DFT results

| crystal | symmetry | system | method | remark | result |
|---|---|---|---|---|---|
| Bi2S2Se | #166 | - | rev-vdW-DF2 | - | volume 27.5 Å³/atom |
| CCr | #63 | on the lattice of CrB | DFT-LDA | - | density of states within about 0.2 eV of the Fermi level 0.771 states/eV per atom; mean Fermi velocity 3.065 10⁵ m/s |
| AlAsInP | #26 | - | revTPSS | doubtful: it includes the strain energy of another functional's geometry | energy of formation -0.32 eV/atom |
| InNiPdSc | #216 | - | GGA-PBEsol | - | density of states within about 0.2 eV of the Fermi level 0.553 states/eV per atom; mean Fermi velocity 5.549 10⁵ m/s; shear modulus (Hill average) 46.43 GPa; Young's modulus (Hill average) 125.0 GPa; elastic constant C11 168.5 GPa; elastic constant C12 118.6 GPa |
| LiZnSBr | P3m1 | - | GGA-PBEsol | - | hole mass (harmonic mean over directions) 0.434 m_e; shear modulus (Hill average) 16.52 GPa; Young's modulus (Hill average) 44.11 GPa; elastic constant C11 81.92 GPa; elastic constant C12 38.13 GPa |
| Br2Li4O | #139 | +1.5% uniaxial strain along [110] | LAK | - | energy relative to the unstrained cell 0.637 meV/atom; uniaxial stress, positive in tension 0.907 GPa |
| S2Se6Te2Zr5 | #156 | - | optB88-vdW | doubtful: it includes the strain energy of another functional's geometry | energy of formation -1.44 eV/atom |
| BaCaBiTaO6 | R3 | - | GGA-PBEsol | - | elastic constant C33 154.2 GPa; elastic constant C44 47.61 GPa; Poisson's ratio (Hill average) 0.307; longitudinal speed of sound in a polycrystal 5.032 km/s; transverse speed of sound in a polycrystal 2.656 km/s; elastic Debye temperature 359.9 K |
| HfS2Se3TeV2 | #8 | - | HSE06+D3(BJ) | - | density of states within about 0.4 eV of the Fermi level 0.232 states/eV per atom; spin polarisation near the Fermi level 8.94 %; largest spin moment on one atom 1.552 μB; energy of mixing from Hf3S2Se3Te and V3S2Se3Te in the Cm structure 35.14 meV/atom |
| L12-ordered NiPt3 | - | - | EAM (force field) | - | volume 13.9 Å³/atom |
| Cl | P21/c | at 3 GPa | QSGW | - | calculated band gap 5.49 eV |
| Al3B2P5 | #44 | - | r2SCAN+rVV10 | - | energy of formation -0.44 eV/atom |